DFT results

- a-InGaZnO4 (cooling rate 270 K/ps), O atom (bonded to 2 In and 1 Zn; 3.16 Å from the defect) at an O vacancy holding one H (charge -1; as H on metal; the missing O was bonded to 2 In and 2 Ga; nearest metals Ga at 1.8 Å, Ga at 2.3 Å, In at 2.5 Å, Zn at 3.4 Å and In at 3.5 Å): DFT-r2SCAN (remark: not checked against measurements; a learned potential made the glass; the structure isn't a minimum in HSE06; it may ionize in a larger cell; metals trap two of the electrons, and in HSE06 such forms are almost never as stable as charge +1; includes a lasting rearrangement of the glass; without the cell's charged background, about 0.2 eV higher per unit of positive charge; with the core hole its sign may differ) O 1s XPS binding energy shift (initial-state approximation) referenced to the mean of all O sites in the defect-free film -0.41 eV, initial-state ΔBE(O 1s) vs. the same atom without the defect 0.10 eV